| Crystal | Symmetry | System | Functional | DOS within ~0.2 eV of E_F [states/eV per atom] |
|---|---|---|---|---|
| V4InAlC2 | P-6m2, no. 187 | pressure: 9 GPa | WC | 0.590 |
| Ti2S2SeTe | Pm, no. 6 | - | vdW-DF | 0.688 |